tetragonal LiMgBN2 (space group I-4m2, no. 119) / DFT (r2SCAN) / E_f: -1.1 eV atom⁻¹
La3Rh2NiSn3 (space group P-62m) / hybrid DFT (HSE06) / E_f: -0.9 eV atom⁻¹
trigonal Y3Sb2Bi (space group P-3m1, no. 164) / hybrid DFT (HSE06) (remark: doubtful: it includes the strain energy of another functional's geometry) / E_f: -1.3 eV atom⁻¹
cubic NiCo (space group Pm-3m, no. 221) / DFT-PBEsol / E_f: 0.2 eV atom⁻¹
orthorhombic TiNb6C2N5 (space group Imm2, no. 44) / TM / E_f: -1.1 eV atom⁻¹
tetragonal Ag8Pb (space group I4/mmm, no. 139) / hybrid DFT (HSE06) / E_f: 0.0 eV atom⁻¹
Pd2AgSn6 (space group C2/m) / SevenNet-l3i5 (machine-learned potential) / E_f: -0.2 eV atom⁻¹
AgIn2AsS2 (space group I-4m2) / DFT (r2SCAN) / E_f: -0.5 eV atom⁻¹
rhombohedral CaSiF6 (space group R-3, no. 148) / DFT (r2SCAN) / E_f: -3.8 eV atom⁻¹ [observed: CaSiF6 (tetragonal): formation enthalpy -2824 kJ/mol (298.15 K)]
rhombohedral Al6N5As (space group R3, no. 146) / AM05 (remark: doubtful: it includes the strain energy of another functional's geometry) / E_f: -1.1 eV atom⁻¹
tetragonal Zr8Mo (space group I4/mmm, no. 139) / DFT-PBEsol / E_f: 0.0 eV atom⁻¹
MgMn4SeTe4 (space group R3m) / DFT-PBEsol / E_f: -0.1 eV atom⁻¹
inverse Heusler Fe2CoSi (space group F-43m) / RPA@PBEsol (remark: doubtful: it includes the strain energy of another functional's geometry) / E_f: -0.3 eV atom⁻¹
orthorhombic SnSi5Ge6 (space group C222, no. 21) / DFT (LDA) / E_f: 0.0 eV atom⁻¹
ZnInAlSeTe3 (space group P1) / MACE-MPA-0 (machine-learned potential) / E_f: -0.5 eV atom⁻¹
tetragonal BiGaO3 (space group P4mm, no. 99) / RPA@r2SCAN / E_f: -1.7 eV atom⁻¹
monoclinic YAl2BN4 (space group P2/m, no. 10) / RPA@r2SCAN / E_f: -0.6 eV atom⁻¹
Rh3MnAs4 (space group Pm) / AM05 / E_f: -0.4 eV atom⁻¹
rhombohedral Zn3InAlSe6 (space group R3, no. 146) / hybrid DFT (HSE06) / E_f: -0.8 eV atom⁻¹
orthorhombic TaSiC2 (space group Pmm2, no. 25) / rev-vdW-DF2 / E_f: 0.4 eV atom⁻¹
tetragonal USiS (space group P4/nmm, no. 129) / MACE-MPA-0 (machine-learned potential) / E_f: -1.0 eV atom⁻¹
tetragonal Ca2Cu3AlGa4 (space group P-4m2, no. 115) / TM (remark: doubtful: it includes the strain energy of another functional's geometry) / E_f: -0.3 eV atom⁻¹
orthorhombic Ca2CdPBi (space group Cmc21, no. 36) / hybrid DFT (HSE06) / E_f: -0.8 eV atom⁻¹
cubic ZrRuCuAl (space group F-43m, no. 216) / DFT (LDA) / E_f: -0.4 eV atom⁻¹
rhombohedral TaSeS (space group R3m, no. 160), R3m order with 25% unlike pairs / DFT (LDA) (remark: doubtful: it includes the strain energy of another functional's geometry) / E_f: -1.0 eV atom⁻¹
trigonal LaTiSbO6 (space group P312, no. 149) / LAK (remark: doubtful: it includes the strain energy of another functional's geometry) / E_f: -3.0 eV atom⁻¹
cubic NbPt2Al (space group Fm-3m, no. 225) / DFT-PBEsol / E_f: -0.6 eV atom⁻¹
Ga3Al3N4P2 (space group P3m1) / DFT (r2SCAN) / E_f: -0.8 eV atom⁻¹
Co2Cu4Al (space group C2/m) / DFT-PBEsol / E_f: 0.0 eV atom⁻¹
tetragonal InPtAu6 (space group I4/mmm, no. 139) / RPA@r2SCAN / E_f: -0.1 eV atom⁻¹
TaNbSe5 (space group C2/m) / DFT-PBEsol / E_f: -0.4 eV atom⁻¹
trigonal ScBi3Sb2S9 (space group P3m1, no. 156) / rev-vdW-DF2 / E_f: -0.7 eV atom⁻¹